First-principles data

cubic scandia, neutral scandium vacancy (V_Sc) (site 1 of 2), simulation box of 40 atoms by PBE => computed widest gap near the Fermi level 3.851 eV, computed gap between filled and empty levels 0.000 eV; vs measured: undoped Sc2O3 (cubic, Ia-3): band gap = 6.0 eV
HfZr2TiO8 (I-4, No. 82), neutral hafnium interstitial (Hf_i), simulation box of 24 atoms by r²SCAN => computed widest gap near the Fermi level 2.620 eV, computed gap between filled and empty levels 0.126 eV
Bi3SbS3Te3, neutral sulfur vacancy (V_S) (next to 4 Bi and 2 Sb) in a sheet, simulation box of 20 atoms by RPBE => computed widest gap near the Fermi level 0.614 eV, computed gap between filled and empty levels 0.614 eV
SbNbO4 (Pna21), neutral Nb interstitial, 48-atom cell by r2SCAN+rVV10 => computed widest gap near the Fermi level 0.787 eV, computed gap between filled and empty levels 0.599 eV; vs measured: undoped SbNbO4 (Pna21): band gap = 3.1 eV (powder)